Simulation summary

Si4BiAs5 in Cm, monoclinic was studied in r²SCAN+rVV10, where its bulk modulus B_0 equals 29 GPa.

Within DFT-r2SCAN, MgIr2Sn2 in P-3m1 is found to have a ΔE_f of -0.3 eV atom⁻¹.

Within DFT-r2SCAN, LaMnOsO6 in P312, trigonal is found to have an average volume per atom of 13 Å³/atom.

Within DFT-r2SCAN, TiTaN3 in R3c, rhombohedral is found to have a calculated direct gap E_g^dir of 1.52 eV.